1. InCu<sub>3</sub>Ga<sub>4</sub>O<sub>8</sub> in Pmm2, neutral V<sub>Cu</sub> (site 2 of 3), 32-atom cell: DFT-r2SCAN calculated maximum gap around the Fermi energy 0.503 eV, calculated energy separation between the highest filled and lowest empty states 0.000 eV
2. Tl<sub>2</sub>PdBr<sub>4</sub> in P4/mmm, neutral Tl<sub>Pd</sub>, 28-atom cell: DFT-PBEsol net spin magnetic moment per cell 0.982 Bohr magnetons, largest atomic spin magnetic moment 0.181 Bohr magnetons